Computed values

Q: What does RPBE//PBE0-D3(BJ) give for the gas-phase reaction Zn(C2H5)(dmap) → Zn(C2H5)(CH3) + CH3N(CH3)CH2CHO (dmap: 1-dimethylamino-2-propoxide) (remark: the same calculation in ωB97M-V missed its lab check on main-group barriers)?
A: The activation enthalpy at 298 K (one step) is 179.9 kJ/mol.

Q: What does r2SCAN meta-GGA give for an In atom (bonded to 5 O; 2.48 Å from the defect) at an O vacancy (charge +2; the missing O was bonded to 1 In, 1 Ga and 1 Zn; nearest metals Zn at 2.4 Å, In at 2.5 Å, Ga at 2.7 Å, Zn at 3.0 Å and In at 3.2 Å) in amorphous InGaZnO4 of low density (5.53 g/cm³) (remark: such values missed their lab check, which had only other elements; a learned potential made the glass)?
A: The quadrupole coupling C_Q of ¹¹⁵In is -295 MHz and the field-gradient asymmetry η is 0.46.

Task: estimate the r2SCAN meta-GGA result for an H atom (neighbours Zn at 1.69 Å (which has 3 O), Zn at 1.75 Å (4 O); nearest O at 2.53 and 2.77 Å) at an O vacancy holding two H (charge +1; as two H on metals; the missing O was bonded to 1 In and 3 Zn; nearest metals Zn at 1.8 Å, Zn at 2.1 Å, In at 2.1 Å, Zn at 2.6 Å and Zn at 3.5 Å) in amorphous oxide with a metal composition of In:Ga:Zn = 1:1:2 (remark: a learned potential made the glass; this form is never the stable one in HSE06).
Answer: net s spin on the atom (in its PAW sphere) 0.094 electrons

Q: What does dielectric-dependent range-separated hybrid r²SCAN give for Na_W point defect in suspended monolayer 2H-WSe2?
A: The highest stable charge is 1 e and the lowest stable charge is -2 e.

Task: estimate the optB88-vdW//rev-vdW-DF2 result for an adlayer of CH3O on Si-terminated C49-TiSi2(021) (axes a < c < b) (1.36 nm² cell) (remark: not checked against measurements; the surface itself rearranges).
Answer: mean formation energy per adsorbate (8.8 per nm², against CH4(g), H2O(g) and H2(g)) -0.06 eV and mean formation energy per adsorbate (9.6 per nm², against CH4(g), H2O(g) and H2(g)) 0.01 eV

Task: estimate the harmonic transition-state theory on rev-vdW-DF2 result for the surface reaction CH2OH_ads → HCHO_ads + H_ads on single-crystal Mo(111) (remark: this method missed its lab check on barriers).
Answer: log10 of the forward rate constant in s⁻¹ (200 °C) 10.2, log10 of the forward rate constant in s⁻¹ (300 °C) 10.7, log10 of the forward rate constant in s⁻¹ (400 °C) 11.1 and log10 of the backward rate constant in s⁻¹ (300 °C, per site at unit coverages) 1.5

Task: estimate the r²SCAN+rVV10 on rescaled r²SCAN geometries result for N_i migration in V [No. 229] (remark: the same calculation in r2SCAN missed its lab check on diffusivities; run without spin, though r2SCAN would give the crystal moments).
Answer: migration barrier for diffusion in three dimensions (without zero-point energy) 1.51 eV and migration barrier for diffusion in three dimensions (with zero-point energy from r2SCAN) 1.48 eV

Task: estimate the harmonic transition-state theory on optB88-vdW//rev-vdW-DF2 result for the reaction CH3C(CH)OH* → CH3C(CH)O* + H* on Si-terminated NiSi2(111) (remark: the same calculation in rev-vdW-DF2 missed its lab check on barriers).
Answer: log10 of the forward rate constant in s⁻¹ (200 °C) 6.1, log10 of the forward rate constant in s⁻¹ (300 °C) 7.1, log10 of the forward rate constant in s⁻¹ (400 °C) 7.9 and log10 of the backward rate constant in s⁻¹ (300 °C, per site at unit coverages) 0.2

Q: What does r²SCAN+rVV10 give for the reaction Mg(CH3)2* → Mg vacancy + Mg(CH3)2(g) at a top Mg atom (originally bonded to 5 F) on MgF2 (110) (1.58 nm² supercell) (remark: not checked against measurements)?
A: The desorption energy of the etch product is 3.26 eV.

Q: What does r²SCAN+rVV10 give for zinc blende AlN doped with 25% Sb on the cation sites (no applied stress, one SQS realization with cell contents Al36Sb12N48)?
A: The mean Bader charge of Al is 2.49 e, the mean Bader charge of Sb is 1.45 e and the mean Bader charge of N is -2.23 e.

Q: What does r²SCAN+rVV10 give for tetragonal (P42/nmc) Hf0.5Zr0.5O2 with Ga on 6.25% of the cation sites and compensating vacancies on 1.56% of the O sites (clamped to the polar phase's (111) plane at -3% biaxial strain, in its own lowest orientation, one quasi-random Hf15Zr15Ga2O63 cell) (remark: the tetragonal cell is distorted, and is tetragonal only on average)?
A: The effective coordination number of O is 3.1 and the mean bond length of O is 2.111 Å.

Q: What does PBEsol ΔSCF on r²SCAN+rVV10 geometries give for a Hf atom (bonded to 10 C and 2 Cl, and to Ru of the surface) of intact adsorbed HfCp2Cl2 on bare Ru(0001) (coverage 0.99 per nm²) (remark: its lab check passed, but had no case like this; its calibration, in a metal, may not carry over; at best metastable, as a reacted form is lower; less sure for a transition metal in a compound)?
A: The core-level Hf 4f7/2 binding energy (from the Fermi level, calibrated to one measured line) is 15.98 eV.

Q: What does HSE06 hybrid DFT give for the B–P complex (B_Si–P_Si) in β-Si3N4 (charge +1, spin 1/2, about C1 symmetry, nucleus: Si with 4 N at 1.71 to 1.82 Å, 1.82 Å from the atom with the most spin) (remark: the isotropic part lacks core polarization)?
A: The principal ²⁹Si hyperfine value (smallest in size) is 25.4 MHz, the principal ²⁹Si hyperfine value (middle in size) is 25.9 MHz and the principal ²⁹Si hyperfine value (largest in size) is 26.5 MHz.

Task: estimate the r2SCAN meta-GGA result for NbLiO3 [No. 161] (LiNbO3-type crystal, [0001] compressive loading, cell otherwise free to relax) (remark: past the first instability in r2SCAN).
Answer: transverse strain (along [2-1-10], at 18% compressive strain) 5.0 %, transverse strain (along [2-1-10], at 20% compressive strain) 5.4 %, transverse strain (along [2-1-10], at 22% compressive strain) 5.6 %, transverse strain (along [2-1-10], at 24% compressive strain) 5.5 %, transverse strain (along [2-1-10], at 26% compressive strain) 5.4 % and transverse strain (along [2-1-10], at 26.5% compressive strain) 5.4 %

Q: What does rev-vdW-DF2 give for an ordered monolayer of the amine C12H27N (R-NH2 → RNH2*, R = dodecyl) on bare monoclinic ZrO2(-111) (4.51 molecules per nm², 2 per cell) (remark: this kind of calculation missed its lab check; such changes were mostly too negative)?
A: The change in work function on coating (the step in the vacuum level, with no band bending) is -2.38 eV.

Q: What does LAK + Boltzmann transport with a constant mean free path give for Rh3W [No. 194] (DFT-r2SCAN optimised crystal structure) (remark: not checked against measurements)?
A: The transverse orbital magnetoresistance Δρ/ρ (averaged over three axes, with field times mean free path at 100 T nm) is 1.3 %, the transverse orbital magnetoresistance Δρ/ρ (averaged over three axes, with field times mean free path at 1000 T nm) is 36 %, the longitudinal orbital magnetoresistance Δρ/ρ (averaged over three axes, with field times mean free path at 100 T nm) is 0.37 % and the longitudinal orbital magnetoresistance Δρ/ρ (averaged over three axes, with field times mean free path at 1000 T nm) is 7.4 %.

Q: What does r²SCAN+rVV10 give for the PH3/In0.5Ga0.5As(110) adsorption system with a bare substrate (not dissociated, surface concentration 0.69E14 cm-2) (remark: the alloy is an ordered stand-in)?
A: The deformation energy of the surface is 0.12 eV, the deformation energy of the adsorbate is 0.10 eV, the interaction energy of the deformed adsorbate and surface is -1.02 eV, the nonlocal dispersion term of the adsorption energy is -0.17 eV, the zero-point energy change on adsorption is 0.07 eV and the highest harmonic wavenumber of the adsorbate is 2461 cm-1.

Q: What does r2SCAN meta-GGA give for F_i migration in MgO (path: the lowest for long-range travel, charge +1) (remark: not checked against measurements)?
A: The migration barrier is 2.26 eV, the migration volume (positive if pressure raises the barrier) is 0.5 Å³, the slope of the migration barrier with tensile biaxial strain in the (001) plane (minimum over orientations) is -134 meV/%, the slope of the migration barrier with tensile biaxial strain in the (001) plane (maximum over orientations) is 56 meV/%, the slope of the migration barrier with tensile strain under uniaxial stress along [110] (minimum over orientations) is -106 meV/% and the slope of the migration barrier with tensile strain under uniaxial stress along [110] (maximum over orientations) is 26 meV/%.

Task: estimate the rev-vdW-DF2 result for I adlayer on the Si-terminated Mo5Si3(110) surface (supercell area of 1.01 nm²) (remark: not checked against measurements).
Answer: mean formation energy per adsorbate (7.0 per nm², against I2(g)) -1.47 eV, mean formation energy per adsorbate (8.0 per nm², against I2(g)) -1.28 eV and mean formation energy per adsorbate (9.0 per nm², against I2(g)) -1.02 eV

Task: estimate the LC-ωPBE-D3(BJ)/SMD//B3LYP-D4 result for Nb–O bond scission in NbO(OH)2-ONbO(OH)2, a molecular model of Nb2O5, via acidic hydrolysis with H3O⁺ in water (extra explicit H2O: 3, etchant: 1 mol/L, reaction type: hydrolysis) (remark: this method missed its lab check; the change with temperature is unreliable; rough, as its top isn't a saddle; the metal has fewer neighbors than in many solids, so may react far more easily than its film; the metal may hold too few waters; ωB97M-V's barriers on metals are below measured ones; forms with a further bridge, which can be much lower, were left out).
Answer: log10 of the Eyring rate per bond in s⁻¹ (80 °C, 1 mol/L of etchant) 5.3 and log10 of the Eyring rate per bond in s⁻¹ (160 °C, 1 mol/L of etchant) 4.7

Task: estimate the r²SCAN ΔSCF on r²SCAN+rVV10 geometries result for a surface F atom (bonded to 2 In; level with the surface's top heavy atom; one of 3 alike) of fluorinated bixbyite In2O3(111), with 3.4 bridging F per nm² (remark: its lab check passed, but had no case like this).
Answer: core-level F 1s binding energy (from the vacuum level, calibrated to one measured line) 689.28 eV

Task: estimate the rev-vdW-DF2 result for an overlayer of CN on Si-terminated TiSi(210) (b < c < a setting) (supercell area of 0.97 nm²) (remark: the surface itself rearranges; at best metastable in rev-vdW-DF2).
Answer: work function (11.3 per nm²) 7.63 eV and mean Bader charge per adsorbate (11.3 per nm²) -1.08 e

Task: estimate the r²SCAN ΔSCF result for the O–Si complex (O_As–Si_Ga) in GaAs (charge 0, atom: Ga with 1 O at 1.97 Å and 3 As at 2.43 to 2.58 Å, 2.0 Å from the defect) (remark: such values missed their lab check, which had only other elements; one k-point can split like atoms by about 0.3 eV).
Answer: initial-state part of the Ga 2p shift (relative to the perfect crystal) 0.18 eV and final-state (screening) part of the Ga 2p shift (relative to the perfect crystal) 0.21 eV

Q: What does TASK give for a Si dangling bond (backed by three Si, a model of the Pb1 centre) with P in place of the Si near the interface of Si4O5N2 on Si(001) (1.1 Å into the Si from interface 2) (remark: one site in one model; one charge is only metastable; the same calculation in HSE06 missed its lab check)?
A: The transition level above valence band of Si (+2/+1) is -0.69 eV, the transition level above valence band of Si (+2/0) is -1.15 eV and the transition level above valence band of Si (+1/0) is -1.60 eV.